Computed values

Compound; Symmetry; Theory; Result
Br6KLiNp; P-31c, no. 163; r2SCAN+U; "nearest neighbours (Li–Br) 2.77 Å; nearest neighbours (Np–Br) 2.78 Å; nearest neighbours (K–Br) 3.29 Å"
Ca2Mg7; R-3m; r2SCAN; "nearest neighbours (Mg–Mg) 3.05 Å; nearest neighbours (Ca–Mg) 3.55 Å"
AsRuSc; Ima2, no. 46; r2SCAN; "nearest neighbours (Ru–As) 2.49 Å; nearest neighbours (Sc–As) 2.70 Å"
Cl6RbTa; C2/c, no. 15; r2SCAN+rVV10; "nearest neighbours (Ta–Cl) 2.35 Å; nearest neighbours (Rb–Cl) 3.49 Å"
MnMoTi3; Cmcm, no. 63; r2SCAN; "nearest neighbours (Ti–Mo) 2.67 Å; nearest neighbours (Ti–Mn) 2.69 Å"
Ag3Ca4Cu; Pmm2, no. 25; r2SCAN; "nearest neighbours (Cu–Ag) 2.68 Å; nearest neighbours (Ag–Ag) 2.81 Å; nearest neighbours (Ca–Cu) 3.05 Å; nearest neighbours (Ca–Ag) 3.07 Å"
Cu2ScSe3; C2/m, no. 12; r2SCAN; "nearest neighbours (Cu–Se) 2.37 Å; nearest neighbours (Sc–Se) 2.62 Å"
Nb2Mn3Ni; R-3m; r2SCAN; "nearest neighbours (Mn–Ni) 2.46 Å; nearest neighbours (Nb–Mn) 2.89 Å"
Ga4Ir3Sr2Zn; P-4m2, no. 115; r2SCAN; "nearest neighbours (Ir–Ga) 2.53 Å; nearest neighbours (Zn–Ga) 2.54 Å; nearest neighbours (Sr–Ir) 3.27 Å"
Ga6MgRu5; Immm, no. 71; r2SCAN; "nearest neighbours (Ru–Ga) 2.53 Å; nearest neighbours (Mg–Ga) 2.74 Å"
EuGa4; I4/mmm, no. 139; r2SCAN; "nearest neighbours (Ga–Ga) 2.46 Å; nearest neighbours (Eu–Ga) 3.33 Å"
Cr5MoV4; P4/mmm, no. 123; r2SCAN; "nearest neighbours (V–Cr) 2.55 Å; nearest neighbours (Mo–Cr) 2.58 Å"
Ba2Se3S; P1; r2SCAN+rVV10; "nearest neighbours (Se–S) 2.27 Å; nearest neighbours (Se–Se) 2.42 Å; nearest neighbours (Ba–Se) 3.22 Å; nearest neighbours (Ba–S) 3.23 Å"
CuMnNaTe2; P3m1, no. 156; r2SCAN+rVV10; "nearest neighbours (Mn–Te) 2.63 Å; nearest neighbours (Cu–Te) 2.68 Å; nearest neighbours (Na–Te) 3.12 Å"
Ba2CeO6Pu; P21/c, no. 14; r2SCAN+U; "nearest neighbours (Pu–O) 2.23 Å; nearest neighbours (Ce–O) 2.25 Å; nearest neighbours (Ba–O) 2.70 Å"
Bi4CaIn3; C2/m, no. 12; r2SCAN+rVV10; "nearest neighbours (In–In) 3.32 Å; nearest neighbours (Bi–Bi) 3.35 Å; nearest neighbours (In–Bi) 3.38 Å; nearest neighbours (Ca–Bi) 3.42 Å"
CrS2Se4V2; P3m1, no. 156; r2SCAN+rVV10; "nearest neighbours (Cr–S) 2.38 Å; nearest neighbours (V–Se) 2.48 Å"
Bi2Cl7Rb; Cmmm, no. 65; r2SCAN+rVV10; "nearest neighbours (Bi–Cl) 2.70 Å; nearest neighbours (Rb–Cl) 3.63 Å"
ordered Hf2.5Zr2.5Ga3; Amm2, no. 38; r2SCAN; "nearest neighbours (Hf–Ga) 2.75 Å; nearest neighbours (Zr–Ga) 2.76 Å"
C6H10Cl6O2; P21/c; r2SCAN+rVV10; "nearest neighbours (C–H) 1.09 Å; nearest neighbours (C–O) 1.43 Å; nearest neighbours (C–Cl) 1.77 Å"
Al3MgSr; I-4m2, no. 119; r2SCAN; "nearest neighbours (Al–Al) 2.62 Å; nearest neighbours (Mg–Al) 2.77 Å; nearest neighbours (Sr–Al) 3.42 Å"
CsRbTeSe3; C2/m; r2SCAN+rVV10; "nearest neighbours (Te–Se) 2.49 Å; nearest neighbours (Rb–Se) 3.41 Å; nearest neighbours (Cs–Se) 3.53 Å"
Y3ScCu2; Pmc21; r2SCAN; "nearest neighbours (Y–Cu) 2.75 Å; nearest neighbours (Sc–Cu) 2.84 Å"
Bi8Rh3Y4; P-4m2, no. 115; r2SCAN+rVV10; "nearest neighbours (Rh–Bi) 2.66 Å; nearest neighbours (Y–Rh) 3.09 Å; nearest neighbours (Bi–Bi) 3.21 Å"